bare Ge(100), with buckled dimers (p(2×2)), W atom (in C5O5W; bonded to 5 C, and to Ge of the surface) of reacted W(CO)6 (split into C5O5W (on Ge) and CO (on Ge)), coverage 0.78 per nm²
functional: PBEsol ΔSCF on r2SCAN+rVV10 geometries
remark: its lab check passed, but had no case like this; its calibration, in a metal, may not carry over; other products may be lower; less sure for a transition metal in a compound
core-level W 4f7/2 binding energy (from the vacuum level of the adsorbate-free surface, calibrated to one measured line): 35.78 eV

bare W(110), surface W atom (bonded to 10 W, and to Cl of the adsorbate; 0.1 Å above the adsorbate-free surface's top heavy atom; one of 2 alike) beside intact adsorbed Si(nPr)Cl3, coverage 0.88 per nm²
functional: r2SCAN ΔSCF on r2SCAN+rVV10 geometries
remark: its lab check passed, but had no case like this; at best metastable, as a reacted form is lower
core-level W 4f7/2 binding energy (from the Fermi level, calibrated to one measured line): 31.22 eV
core-level W 4f7/2 binding-energy shift (relative to the substrate's own line): -0.17 eV
initial-state part of the W 4f7/2 shift (relative to the substrate's own line): 0.00 eV
final-state (screening) part of the W 4f7/2 shift (relative to the substrate's own line): -0.17 eV

bare Ir(111), W atom (bonded to 4 N, and to Ir of the surface) of intact adsorbed W(NtBu)2(NMe2)2, coverage 0.63 per nm²
functional: RPBE ΔSCF on r2SCAN+rVV10 geometries
remark: its lab check passed, but had no case like this; its calibration, in a metal, may not carry over; less sure for a transition metal in a compound
core-level W 4f7/2 binding energy (from the Fermi level, calibrated to one measured line): 32.39 eV

W(110)–amorphous Al2O3–W(110) junction with O added at an areal density of 6.2 nm⁻², W atom (bonded to 2 O at 2.18 to 2.26 Å and 10 W at 2.65 to 3.21 Å; 3.6 Å from the defect's centre; in the electrode's outer plane) at F on O's site (1.8 Å into the amorphous Al2O3 from the electrode's outer plane) in a stack
functional: r2SCAN ΔSCF
remark: atoms' shifts narrowly missed their lab check; one small model of the interface; the stack has a lower, rebuilt form; includes a wider rearrangement of the stack; atoms move off their sites
core-level W 4f7/2 binding energy (from the Fermi level, calibrated to one measured line): 31.22 eV
core-level W 4f binding-energy shift (relative to the mean line inside the electrode without the defect): 0.10 eV

amorphous SiO2 surface at a coverage of 4.1 OH per nm², W atom (in a molecule with no bond to the surface; bonded to 6 Cl) of intact adsorbed WCl6, adsorbed at a surface density of 0.69 × 10¹⁴ per cm²
functional: r2SCAN ΔSCF on r2SCAN+rVV10 geometries
remark: its lab check passed, but had no case like this; one small patch, and a learned potential made the glass; the surface is metastable, as it has a lower form; its calibration, in a metal, may not carry over; less sure, as electrons probably drifted into a level that the hole pulls down; functionals disagree widely; less sure for a transition metal in a compound
core-level W 4f7/2 binding energy (from the vacuum level of the adsorbate-free surface, calibrated to one measured line): 42.56 eV

AlN(10-10) with one NH2 on each surface Al atom and one H on each surface N atom, W atom (bonded to 6 F, and to N of the surface) of intact adsorbed WF6, adsorbed at a surface density of 1.08 × 10¹⁴ per cm²
functional: r2SCAN ΔSCF on r2SCAN+rVV10 geometries
remark: its lab check passed, but had no case like this; its calibration, in a metal, may not carry over; at best metastable, as a reacted form is lower; a bond of the surface opens; less sure, as electrons probably drifted into a level that the hole pulls down; less sure for a transition metal in a compound
core-level W 4f7/2 binding energy (from the vacuum level of the adsorbate-free surface, calibrated to one measured line): 40.51 eV

adsorbate-free Al (111) facet, W atom (in C4O4W; bonded to 4 C, and to 4 Al of the surface) of the adsorbed product of the step W(CO)5* → W(CO)4* + CO* (earlier: W(CO)6 dissociates at its bond to CO), adsorbed at a surface density of 0.91 × 10¹⁴ per cm²
functional: r2SCAN ΔSCF on r2SCAN+rVV10 geometries
remark: its lab check passed, but had no case like this; its calibration, in a metal, may not carry over; the product may have lower forms; less sure for a transition metal in a compound
core-level W 4f7/2 binding energy (from the Fermi level, calibrated to one measured line): 31.14 eV

adsorbate-free Cu (111) facet, W atom (in Cl4W; bonded to 4 Cl, and to 4 Cu of the surface) of the adsorbed product of the step WCl5 → WCl4* + Cl*, adsorbed at a surface density of 1.14 × 10¹⁴ per cm²
functional: RPBE ΔSCF on r2SCAN+rVV10 geometries
remark: its lab check passed, but had no case like this; may be in another magnetic state; its calibration, in a metal, may not carry over; the product may have lower forms; less sure for a transition metal in a compound
core-level W 4f7/2 binding energy (from the Fermi level, calibrated to one measured line): 31.62 eV

clean c-TaN(100) with a distorted structure, W atom (in C12H30N4W; bonded to 4 N, and to N of the surface) of reacted W(NtBu)2(NMe2)2 (split into C10H24N3W (on N and Ta) and C2H6N (on Ta)), adsorbed at a surface density of 0.65 × 10¹⁴ per cm²
functional: PBEsol ΔSCF on r2SCAN+rVV10 geometries
remark: its lab check passed, but had no case like this; the thin slab distorts; the surface is metastable, as it has a lower form; the slab is probably too thin, so it may be 0.4 eV off; its calibration, in a metal, may not carry over; other products may be lower; less sure for a transition metal in a compound
core-level W 4f7/2 binding energy (from the Fermi level, calibrated to one measured line): 32.40 eV

hydroxylated α-Al2O3(0001) termination with 15.3 μ-OH/nm², W atom (in C5O5W; bonded to 5 C, and to O of the surface) of the adsorbed product of the step W(CO)6 → W(CO)5* + CO, adsorbed at a surface density of 0.73 × 10¹⁴ per cm²
functional: PBEsol ΔSCF on r2SCAN+rVV10 geometries
remark: its lab check passed, but had no case like this; its calibration, in a metal, may not carry over; the product may have lower forms; less sure for a transition metal in a compound
core-level W 4f7/2 binding energy (from the vacuum level of the adsorbate-free surface, calibrated to one measured line): 36.08 eV

m-HfO2(010) clad between W(110) electrode layers, W atom (bonded to 1 O at 2.31 Å and 8 W at 2.67 to 3.33 Å; 2.7 Å from the defect's centre; 0.3 Å outside the electrode's outer plane) at Si on Hf's site (2.8 Å into the monoclinic HfO2(010) from the electrode's outer plane) in a stack
functional: r2SCAN ΔSCF
remark: atoms' shifts narrowly missed their lab check; one small model of the interface; includes a wider rearrangement of the stack; atoms move off their sites
core-level W 4f7/2 binding energy (from the Fermi level, calibrated to one measured line): 31.23 eV
core-level W 4f binding-energy shift (relative to the mean line inside the electrode without the defect): 0.20 eV